We ran r2SCAN+rVV10 on C$_{10}$H$_{12}$Se$_4$ in No. 14 and found that its mean atoms-in-molecules (AIM) basin volume for C is 11.2 Å³, its mean atoms-in-molecules (AIM) basin volume for H is 6.4 Å³ and its mean atoms-in-molecules (AIM) basin volume for Se is 28.4 Å³.

We ran r2SCAN+rVV10 on Ba$_2$Zr$_6$BBr$_{17}$ in No. 87 and found that its mean atoms-in-molecules (AIM) basin volume for Ba is 28.7 Å³, its mean atoms-in-molecules (AIM) basin volume for Zr is 14.0 Å³, its mean atoms-in-molecules (AIM) basin volume for B is 17.2 Å³ and its mean atoms-in-molecules (AIM) basin volume for Br is 34.5 Å³.

We ran r2SCAN meta-GGA on La$_4$RhIn$_{12}$ in No. 229 and found that its mean atoms-in-molecules (AIM) basin volume for La is 24.1 Å³, its mean atoms-in-molecules (AIM) basin volume for Rh is 22.8 Å³ and its mean atoms-in-molecules (AIM) basin volume for In is 26.6 Å³.

We ran r2SCAN meta-GGA on Ca3Ir4In7 in C2/m and found that its mean atoms-in-molecules (AIM) basin volume for Ca is 14.1 Å³, its mean atoms-in-molecules (AIM) basin volume for Ir is 28.6 Å³ and its mean atoms-in-molecules (AIM) basin volume for In is 21.7 Å³.